| Formula | Space group | Method | Lowest optical phonon frequency at Γ (imaginary shown as negative) [cm-1] |
|---|---|---|---|
| tetragonal ZrAlSe | #129 | PET-OMat-S (machine-learned potential) | 89.37 |